When RuTiFeO6 [P-31c] is calculated with r2SCAN+U, the elastic tensor component C11 is 365 GPa, the elastic tensor component C12 is 141 GPa, the elastic tensor component C13 is 131 GPa, the elastic tensor component C33 is 249 GPa, the elastic tensor component C44 is 105 GPa and the elastic tensor component C15 is -12.1 GPa.

When IrY3I3 [P21/m] is calculated with r2SCAN+rVV10, the elastic tensor component C46 is -1.4 GPa.

When Nb3TeICl6 [P3m1] is calculated with r2SCAN+rVV10, the elastic tensor component C11 is 88.5 GPa, the elastic tensor component C12 is 23.5 GPa, the elastic tensor component C13 is 3.1 GPa, the elastic tensor component C33 is 27.0 GPa, the elastic tensor component C44 is 4.2 GPa and the elastic tensor component C14 is -0.6 GPa.

When Sn4In3Mg2 [C2/m] is calculated with r²SCAN, the elastic tensor component C44 is 24.2 GPa, the elastic tensor component C55 is 16.9 GPa, the elastic tensor component C66 is 16.3 GPa, the elastic tensor component C15 is -3.4 GPa, the elastic tensor component C25 is -7.7 GPa and the elastic tensor component C35 is -11.3 GPa.

When AgMg3Y [P21/m] is calculated with r²SCAN, the elastic tensor component C46 is 9.3 GPa.

When ScLi2RbBr6 [R-3] is calculated with r2SCAN+rVV10, the elastic tensor component C15 is 2.5 GPa.

We ran r²SCAN on Ta5HfC6 [C2/m] and found that its elastic tensor component C46 is 45.3 GPa.

When AlLaO3 [P-1] is calculated with r²SCAN, the elastic tensor component C11 is 178 GPa, the elastic tensor component C12 is 59.0 GPa, the elastic tensor component C13 is 81.4 GPa, the elastic tensor component C22 is 187 GPa, the elastic tensor component C23 is 79.2 GPa and the elastic tensor component C33 is 223 GPa.

We ran r²SCAN on triclinic Mo2GdKO8 and found that its elastic tensor component C11 is 104 GPa, its elastic tensor component C12 is 34.0 GPa, its elastic tensor component C13 is 30.4 GPa, its elastic tensor component C22 is 96.9 GPa, its elastic tensor component C23 is 34.3 GPa and its elastic tensor component C33 is 75.6 GPa.

When Ta3Mo2 [R-3m] is calculated with r²SCAN, the elastic tensor component C11 is 324 GPa, the elastic tensor component C12 is 187 GPa, the elastic tensor component C13 is 188 GPa, the elastic tensor component C33 is 303 GPa, the elastic tensor component C44 is 106 GPa and the elastic tensor component C14 is 17.7 GPa.

When In2CuAgTe2Se2 [C2] is calculated with r2SCAN+rVV10, the elastic tensor component C46 is -0.6 GPa.

We ran r2SCAN+U on Cr3W(PO4)6 [P1] and found that its elastic tensor component C11 is 131 GPa, its elastic tensor component C12 is 12.9 GPa, its elastic tensor component C13 is 44.1 GPa, its elastic tensor component C22 is 131 GPa, its elastic tensor component C23 is 40.8 GPa and its elastic tensor component C33 is 95.0 GPa.

We ran r²SCAN on Ca3Pd4Sb4 [Immm] and found that its elastic tensor component C44 is 31.7 GPa, its elastic tensor component C55 is 30.2 GPa and its elastic tensor component C66 is 41.7 GPa.

When LaMg8Ir4 [I4/mmm] is calculated with r²SCAN, the elastic tensor component C11 is 179 GPa, the elastic tensor component C12 is 39.1 GPa, the elastic tensor component C13 is 63.3 GPa, the elastic tensor component C33 is 180 GPa, the elastic tensor component C44 is 26.9 GPa and the elastic tensor component C66 is 20.8 GPa.

When Nb3HfC4 [Cmmm] is calculated with r²SCAN, the elastic tensor component C44 is 185 GPa, the elastic tensor component C55 is 258 GPa and the elastic tensor component C66 is 185 GPa.

When AgFeY3 [P21/m] is calculated with r²SCAN, the elastic tensor component C46 is 0.9 GPa.

We ran r²SCAN on Pt4PdCo3 [Cmmm] and found that its elastic tensor component C44 is 142 GPa, its elastic tensor component C55 is 119 GPa and its elastic tensor component C66 is 114 GPa.

When FePO4·H2O [C2/c] is calculated with r2SCAN+U, the elastic tensor component C46 is 3.0 GPa.

We ran r²SCAN on K3LuP2O8 [P21/m] and found that its elastic tensor component C44 is 44.0 GPa, its elastic tensor component C55 is 30.5 GPa, its elastic tensor component C66 is 28.0 GPa, its elastic tensor component C15 is -1.8 GPa, its elastic tensor component C25 is 11.2 GPa and its elastic tensor component C35 is -3.8 GPa.

When W4Gd2O15 [P21/c] is calculated with r²SCAN, the elastic tensor component C44 is 36.8 GPa, the elastic tensor component C55 is 25.5 GPa, the elastic tensor component C66 is 34.0 GPa, the elastic tensor component C15 is -8.7 GPa, the elastic tensor component C25 is -6.1 GPa and the elastic tensor component C35 is -3.4 GPa.

We ran r²SCAN on Ag2Pd3Y2 [C2/m] and found that its elastic tensor component C11 is 156 GPa, its elastic tensor component C12 is 90.6 GPa, its elastic tensor component C13 is 71.4 GPa, its elastic tensor component C22 is 134 GPa, its elastic tensor component C23 is 90.8 GPa and its elastic tensor component C33 is 128 GPa.

We ran r²SCAN on NaP4N7 [C2/c] and found that its elastic tensor component C11 is 212 GPa, its elastic tensor component C12 is 31.3 GPa, its elastic tensor component C13 is 59.1 GPa, its elastic tensor component C22 is 259 GPa, its elastic tensor component C23 is 58.6 GPa and its elastic tensor component C33 is 298 GPa.

When Hf5Ru4Cu [P4/mmm] is calculated with r²SCAN, the elastic tensor component C11 is 359 GPa, the elastic tensor component C12 is 108 GPa, the elastic tensor component C13 is 116 GPa, the elastic tensor component C33 is 311 GPa, the elastic tensor component C44 is 83.1 GPa and the elastic tensor component C66 is 78.5 GPa.

We ran r²SCAN on Al4Ga [R-3m] and found that its elastic tensor component C11 is 125 GPa, its elastic tensor component C12 is 67.4 GPa, its elastic tensor component C13 is 63.6 GPa, its elastic tensor component C33 is 123 GPa, its elastic tensor component C44 is 22.0 GPa and its elastic tensor component C14 is -2.8 GPa.

We ran r²SCAN on Ag2TeO5 [Cc] and found that its elastic tensor component C11 is 148 GPa, its elastic tensor component C12 is 61.0 GPa, its elastic tensor component C13 is 94.9 GPa, its elastic tensor component C22 is 173 GPa, its elastic tensor component C23 is 25.2 GPa and its elastic tensor component C33 is 142 GPa.

When Be13Ho [Fm-3c] is calculated with r²SCAN, the elastic tensor component C11 is 311 GPa, the elastic tensor component C12 is 17.0 GPa and the elastic tensor component C44 is 125 GPa.

We ran r²SCAN on Ga4Sc2Ca [Immm] and found that its elastic tensor component C11 is 56.4 GPa, its elastic tensor component C12 is 56.6 GPa, its elastic tensor component C13 is 52.9 GPa, its elastic tensor component C22 is 150 GPa, its elastic tensor component C23 is 26.9 GPa and its elastic tensor component C33 is 165 GPa.

When Sc4MgS5 [I4/m] is calculated with r²SCAN, the elastic tensor component C16 is 22.5 GPa.

We ran r2SCAN+rVV10 on Nb2TiS6 [C2/m] and found that its elastic tensor component C44 is 52.3 GPa, its elastic tensor component C55 is 34.0 GPa, its elastic tensor component C66 is 30.2 GPa, its elastic tensor component C15 is 5.7 GPa, its elastic tensor component C25 is 13.4 GPa and its elastic tensor component C35 is 39.0 GPa.

When Ni5TiGe [P4/mmm] is calculated with r²SCAN, the elastic tensor component C11 is 266 GPa, the elastic tensor component C12 is 148 GPa, the elastic tensor component C13 is 154 GPa, the elastic tensor component C33 is 256 GPa, the elastic tensor component C44 is 104 GPa and the elastic tensor component C66 is 99.7 GPa.

We ran r2SCAN+U on ordered scheelite-type Mo2FeBi3O12 and found that its elastic tensor component C11 is 171 GPa, its elastic tensor component C12 is 47.5 GPa, its elastic tensor component C13 is 53.3 GPa, its elastic tensor component C22 is 115 GPa, its elastic tensor component C23 is 48.8 GPa and its elastic tensor component C33 is 162 GPa.

We ran r²SCAN on Mo4Nb5Ti2 [C2/m] and found that its elastic tensor component C44 is 16.8 GPa, its elastic tensor component C55 is 50.4 GPa, its elastic tensor component C66 is 37.0 GPa, its elastic tensor component C15 is 3.5 GPa, its elastic tensor component C25 is 7.5 GPa and its elastic tensor component C35 is 16.1 GPa.